First-principles data

orthorhombic TiVO4 (110) [#51], film thickness 5.3 Å / HSE (remark: doubtful: it includes the strain energy of another functional's geometry) / surface energy σ 0.98 J m⁻²
tetragonal Pt4AuCu (101) [#123], film thickness 10.7 Å / EAM (force field) / surface energy σ 2.24 J m⁻²
Hf2CoSi2 [C2/m], (010) surface, 7.7 Å film / r²SCAN / surface energy σ 2.63 J m⁻²
tetragonal Ti5Fe4Ga (101) [#123], film thickness 5.7 Å / r²SCAN / surface energy σ 2.77 J m⁻²
trigonal Ti2V4W3 (10-11) [#164], film thickness 10.2 Å / GGA-PBEsol / surface energy σ 2.92 J m⁻²
Gd2S3 [Pnma], (001) surface, 22.6 Å film / GGA-PBEsol / surface energy σ 1.20 J m⁻²
monoclinic In2Te (100) [#12], film thickness 12.5 Å / HSE (remark: doubtful: it includes the strain energy of another functional's geometry) / surface energy σ 0.24 J m⁻²
orthorhombic ZrPtSi2 (001) [#63], film thickness 7.8 Å / GGA-PBEsol / surface energy σ 1.73 J m⁻²
orthorhombic Au4CuGa (010) [#65], film thickness 21.7 Å / HSE (remark: doubtful: it includes the strain energy of another functional's geometry) / surface energy σ 0.76 J m⁻²
orthorhombic HfTiSe4 (110) [#74], film thickness 5.2 Å / GAM (remark: doubtful: it includes the strain energy of another functional's geometry) / surface energy σ 0.19 J m⁻²
tetragonal Mg5PdCu4 (110) [#123], film thickness 6.6 Å / r2SCAN+SOC (remark: doubtful: it includes the strain energy of another functional's geometry) / surface energy σ 1.12 J m⁻²
tetragonal BaScP (100) [#129], film thickness 10.5 Å / r2SCAN+SOC (remark: doubtful: it includes the strain energy of another functional's geometry) / surface energy σ 0.81 J m⁻²
tetragonal InGa4As5 (100) [#119], film thickness 8.1 Å / GGA-PBEsol / surface energy σ 0.64 J m⁻²
hexagonal Mn4NiAuN2 (11-20) [#187], film thickness 4.2 Å / r²SCAN (remark: doubtful) / surface energy σ 1.52 J m⁻²
cubic Y2CuGa (110) [#225], film thickness 7.4 Å / optB88-vdW (remark: doubtful: it includes the strain energy of another functional's geometry) / surface energy σ 1.20 J m⁻²
rhombohedral CoPt3Cu3 (11-20) [#160], film thickness 6.6 Å / MACE-MPA-0 (machine-learned potential) / surface energy σ 1.76 J m⁻²
monoclinic Ba2SiO2S2 (010) [#11], film thickness 15.1 Å / LDA (remark: doubtful: it includes the strain energy of another functional's geometry) / surface energy σ 0.57 J m⁻²
rhombohedral HfTiNi2 (11-20) [#166], film thickness 6.2 Å / HSE (remark: doubtful: it includes the strain energy of another functional's geometry) / surface energy σ 2.11 J m⁻²
monoclinic TaMo10 (100) [#12], film thickness 5.6 Å / HSE (remark: doubtful: it includes the strain energy of another functional's geometry) / surface energy σ 3.72 J m⁻²
NaLiZnSe2 [C2/m], (110) surface, 7.6 Å film / HSE / surface energy σ 0.49 J m⁻²
tetragonal BeAg2SnSe4 (100) [#82], film thickness 8.8 Å / PET-OMat-S (machine-learned potential) / surface energy σ 0.49 J m⁻²
tetragonal In2PSb (110) [#122], film thickness 8.8 Å / HSE / surface energy σ 0.51 J m⁻²
rhombohedral PtPd3Bi8 (0001) [#148], film thickness 7.8 Å / optB88-vdW (remark: doubtful: it includes the strain energy of another functional's geometry) / surface energy σ 0.83 J m⁻²
rhombohedral NiCu4Al2 (11-20) [#160], film thickness 6.6 Å / GGA-PBEsol / surface energy σ 1.60 J m⁻²
monoclinic MgZnGa (001) [#12], film thickness 14.8 Å / r²SCAN / surface energy σ 0.71 J m⁻²
orthorhombic ScGe (001) [#62], film thickness 5.4 Å / r²SCAN / surface energy σ 1.65 J m⁻²
PdNi4 [I4/mmm], (101) surface, 10.1 Å film / HISS (remark: doubtful: it includes the strain energy of another functional's geometry) / surface energy σ 0.00 J m⁻²
CaMg5P4 [P-3m1], (11-20) surface, 8.4 Å film / r²SCAN / surface energy σ 0.98 J m⁻²
tetragonal Mg4In3Ga (110) [#123], film thickness 9.1 Å / PET-OMAD-S (machine-learned potential) / surface energy σ 0.61 J m⁻²
monoclinic Sc2In2GaN5 (100) [#12], film thickness 18.4 Å / HSE12+SOC (remark: doubtful: it includes the strain energy of another functional's geometry) / surface energy σ 3.13 J m⁻²
orthorhombic MnRu3 (001) [#59], film thickness 9.2 Å / GGA-PBEsol / surface energy σ 3.20 J m⁻²
monoclinic Au3Sn2Sb (100) [#15], film thickness 10.2 Å / r²SCAN / surface energy σ 0.45 J m⁻²